Within HSE06, Co on Ga's site in wurtzite GaN (P63mc) (charge 0, spin 2, about Cs symmetry, nucleus: Co with 4 N at 1.94 to 1.96 Å, part of the defect and with the most spin) (remark: transition-metal guests' couplings missed their lab check; the orbital term is left out, and may be large) is found to have a smallest-magnitude principal value of the ⁵⁹Co hyperfine tensor of -43.9 MHz, a principal component of A(⁵⁹Co) with intermediate magnitude of -177 MHz, a ⁵⁹Co A-tensor principal component (largest in magnitude) of -178 MHz and a core-polarisation part of A_iso(⁵⁹Co) of -187 MHz.
Co on Ga's site in beta-Ga2O3 (C2/m) (charge +1, spin 1/2, on the Ga site with 6 O at a mean 2.00 Å, about Cs symmetry, nucleus: Co with 6 O at 1.84 to 1.95 Å, part of the defect and with the most spin) was studied in HSE06 (remark: transition-metal guests' couplings missed their lab check; the orbital term is left out, and may be large), where its smallest-magnitude principal value of the ⁵⁹Co hyperfine tensor equals -35.8 MHz, its principal component of A(⁵⁹Co) with intermediate magnitude equals 96.9 MHz, its ⁵⁹Co A-tensor principal component (largest in magnitude) equals -379 MHz and its core-polarisation part of A_iso(⁵⁹Co) equals -281 MHz.